formula; space group; case; method; remark; result
GaSi3C3N; Pm, #6; -; HSE06+BSE; -; real part of the complex refractive index at 589 nm with excitonic effects 2.655
BeZnSi2As4; I-4, #82; -; PET-MAD-S 1.6 (machine-learned potential); -; ΔHf -0.3 eV/atom
Y4RhAl; F-43m; -; optB88-vdW; doubtful: it includes the strain energy of another functional's geometry; ΔHf -0.5 eV/atom
ZnAl3 intermetallic; P4/mmm, #123; -; HISS; -; near-Fermi-level density of states (DOS, window half-width ≈ 0.2 eV) 0.311 states/eV per atom
BaUSi2O8; Cmcm, #63; Sb_Si, 1 in 4; PBEsol+U; -; "total magnetization of the cell 1 μB; max. atomic spin moment ms 0.184 μB"
cesium rubidium gold chloride CsRbAuCl; R3m, #160; (11-20) surface plane, 14.4 Å film; vdW-DF-cx; -; CBM depth below vacuum 1.4 eV
Ir2Ni5Ga; Fmmm; -; DFT (r2SCAN); -; bulk modulus K 245 GPa
Nb2VAu2 intermetallic; I4/mmm, #139; -; DFT (r2SCAN); -; "cell parameter a 3.306 Å; lattice parameter c 15.36 Å"